crystal, symmetry, case, measured, theory, result
α-trilithium nitride, -, -, formation enthalpy = -164 kJ/mol, HSE06, formation energy from the elements -0.4 eV per atom
NbSn13, P4/m, -, -, r2SCAN, density 7.03 g/cc; formation energy ΔE_cp relative to the most competing phases 120 meV per atom; atomization energy per atom 3.39 eV per atom; density of states at the Fermi level 0.47 per eV per atom
Pt3Te2Se4, C2/m, -, -, optB86b-vdW, magnetic moment 0.0 μ_B/atom
GdRhPdSn, F-43m, -, -, PBE, atomic volume 19 A^3/atom
Li5Mn6N6, Pmm2, -, -, r2SCAN, formation energy from the elements -0.5 eV per atom
Ba3Ca3TlBi2F, Amm2, -, -, r2SCAN+rVV10, formation energy from the elements -1.4 eV per atom
Cs2SnS2, C2/m, -, -, r2SCAN, atomic volume 42 A^3/atom
Mn2SiO4, Imma, "u: 6.5, double counting: following, kelvin: 600", -, PBEsol+DMFT at 600 K with U = 6.5 eV, magnetic-ion PDOS normalized to the total DOS at the poorer DMFT gap edge (0 when the gap is absent or determined by a wide band) 0.0 %
half-Heusler LiCaP, F-43m, -, -, HSE06, theoretical energy gap 2.6 eV
pyrochlore manganese pyroantimonate, -, -, -, r2SCAN+U, spin polarisation of the current along its most favourable direction 0.0 %; maximum altermagnetic splitting ΔE_max 0.00 eV; mean altermagnetic spin-splitting energy ⟨ΔE⟩ 0.000 eV; energy of the lowest non-altermagnetic order relative to the lowest altermagnetic order -0.7 meV per magnetic atom
Na3WO4Cl, P4/nmm, -, -, r2SCAN, density 3.95 g/cc; formation energy ΔE_cp relative to the most competing phases 3 meV per atom; atomization energy per atom 4.93 eV per atom
Na2LiCuS2, P4/nmm, -, -, r2SCAN, theoretical energy gap 1.4 eV
ThBi2, P4/nmm, -, -, r2SCAN, magnetic moment 0.0 μ_B/atom
lithium manganese dioxide (LiMnO2), Pmmn, -, -, HSE06, magnetic moment 0.0 μ_B/atom
Ca5YIr2, P2/c, -, -, r2SCAN, atomic volume 30 A^3/atom
LiScTiO4, Cmcm, -, -, r2SCAN, magnetic moment 0.0 μ_B/atom
Li2LuBiI6, P2_1/m, -, -, HSE06, theoretical direct band gap 1.71 eV
Ti2ReCu2H2, I4mm, -, -, r2SCAN, atomic volume 11 A^3/atom
La2CrVO6, P2_1/c, -, -, r2SCAN+rVV10, atomic volume 12 A^3/atom
chromous iodide (CrI2), P-31m, -, "CrI2 (phase not stated): density = 5.1 g/cm³ (298 K), cohesive energy = 2.65 eV per atom (heats of formation)", r2SCAN+rVV10, density 5.46 g/cc; formation energy ΔE_cp relative to the most competing phases 63 meV per atom; atomization energy per atom 2.75 eV per atom; density of states at the Fermi level 0.48 per eV per atom
K2BaSiS4, I-42m, -, -, HSEsol, magnetic moment 0.0 μ_B/atom
Ba2AcBiO6, Pc, -, -, r2SCAN, density 7.50 g/cc; formation energy ΔE_cp relative to the most competing phases 49 meV per atom; atomization energy per atom 5.20 eV per atom
KAgFeTe2, I-4m2, "double counting: following, kelvin: 600", -, PBEsol+DMFT at 600 K, proportion of states on the magnetic ions at that gap's poorer edge 0.0 %
BaMnZnAs2, P4/nmm, share: 15, -, HSE06 with 15% exact exchange, band gap calculated using HSE06 with 15% Hartree–Fock exchange 0.34 eV
NaNiTc2O6, C2/m, -, -, r2SCAN+U, maximum local magnetic moment 1.61 μB; saturation magnetization 0.00 T; energy by which FM order is favored over the best competing order -50 meV per magnetic atom
Ti2NbAl, I4/mmm, -, -, r2SCAN, atomic volume 17 A^3/atom
dimagnesium iron hexahydride (Mg2FeH6), Fm-3m, -, -, PBE, modulus of rigidity 61 GPa; E-modulus 145 GPa
Ru2CuAu, Pmm2, -, -, r2SCAN, density 13.58 g/cc; formation energy ΔE_cp relative to the most competing phases 346 meV per atom; atomization energy per atom 4.66 eV per atom; density of states at the Fermi level 0.84 per eV per atom
Yb2CuAgSb2, P3m1, ISPIN = 1, -, r2SCAN, atomic volume 23 A^3/atom
aluminium triazide (Al(N3)3), R32, -, -, r2SCAN, theoretical energy gap 2.7 eV
Ba2Nb3O9, Cmmm, -, -, r2SCAN, magnetic moment 0.0 μ_B/atom
YCo2As2, I4/mmm, -, -, PBE, density 7.42 g/cc; atomization energy per atom 4.74 eV per atom; density of states at the Fermi level 0.41 per eV per atom